When Ti3IrO (space group I4/mcm) is calculated with r²SCAN+rVV10, the density of states within about 0.4 eV of the Fermi level is 0.702 states/eV per atom.
When a boron-on-carbon substitution (site 2 of 3) in Mo4C3Si (space group Pmm2) (doped with 8.33% boron) is calculated with vdW-DF, the density of states within about 0.4 eV of the Fermi level is 0.414 states/eV per atom.
When Ta2NbV3N6 (space group P-6) is calculated with r²SCAN+SOC, the density of states within about 0.4 eV of the Fermi level is 0.243 states/eV per atom.
We ran vdW-DF-cx on Pt substituting for Ru (5-fold site) in LaRu2Sb2 (space group Cmme) (1 in 12) and found that its density of states within about 0.4 eV of the Fermi level is 0.616 states/eV per atom.
We ran rev-vdW-DF2 on a neutral nickel-on-zirconium antisite in ZrFeNiSi2 (space group I-4m2) (25 atoms per supercell) and found that its density of states within about 0.4 eV of the Fermi level is 0.641 states/eV per atom.
When YNp3Sb4 (space group Pm-3m) is calculated with DFT-LDA, the density of states within about 0.4 eV of the Fermi level is 2.881 states/eV per atom, the spin polarisation near the Fermi level is 92.19 % and the largest spin moment on one atom is 3.727 μB.
We ran DFT (PBEsol) on SrPdAs (space group Cmcm) (remark: doubtful) and found that its density of states within about 0.4 eV of the Fermi level is 0.607 states/eV per atom.
We ran hybrid DFT (HSE06) on LaRhGa3 (space group I4mm) and found that its density of states within about 0.4 eV of the Fermi level is 0.468 states/eV per atom.
We ran BEEF-vdW on In substituting for Sn (site 1 of 2) in TiPt12Sn3 (space group P4/mmm) (1 in 6) and found that its density of states within about 0.4 eV of the Fermi level is 0.397 states/eV per atom.
We ran DFT (PBEsol) on a platinum-on-silver substitution (site 3 of 5) in Ag5In3 (space group P3m1) (1 out of 20) and found that its density of states within about 0.4 eV of the Fermi level is 0.338 states/eV per atom.
We ran SOGGA on Ir3Co5 (space group I-4m2) and found that its density of states within about 0.4 eV of the Fermi level is 1.477 states/eV per atom, its spin polarisation near the Fermi level is -18.97 % and its largest spin moment on one atom is 1.616 μB.
When the neutral zirconium vacancy (site 3 of 3) in Zr3S4Te2 (space group P3m1) (36 atoms per supercell) is calculated with DFT-LDA (remark: doubtful: the cell, or its vacuum, may be too small for this result), the density of states within about 0.4 eV of the Fermi level is 0.243 states/eV per atom.